According to HSE06 on r²SCAN+rVV10 geometries, a free-standing (-111) film of 2 cation layers cut from monoclinic (P21/c) Hf0.5Zr0.5O2 (Hf and Zr in alternate planes, bare) (remark: not checked against measurements) has a γ_surf (mean of both faces) of 1.05 J m-2, an energy with respect to the bulk monoclinic (P21/c) phase of 721.5 meV per cation and an abs(E_vac(top face) − E_vac(bottom face)) of 0.06 eV.
At the PBEsol on r²SCAN+rVV10 geometries level, a freestanding (101)-oriented tetragonal HfO2 (P42/nmc) thin film with a thickness of 5 cation layers (indexed with a = 3.6 Å, b = 3.6 Å, c = 5.2 Å, clean slab biaxially strained by -1.5%) (remark: not checked against measurements) shows a γ_surf (mean of both faces, relative to the equally strained crystal) of 1.13 J m-2, a total energy minus that of the strain-free bulk P21/c structure of 447.9 meV per cation, a parent-crystal energy at the film's strain, referenced to the bulk monoclinic P21/c phase at zero strain of 142.9 meV per cation and an abs(E_vac(top face) − E_vac(bottom face)) of 0.00 eV.